First-principles data

orthorhombic W4Mn3Cr5Ge2Si2 (No. 42) by DFT (LDA) (remark: doubtful: it includes the strain energy of another functional's geometry) -> alloy formation enthalpy from the P4/mmm parent compounds W2Mn4GeSi and W2Cr4GeSi 62.40 meV/atom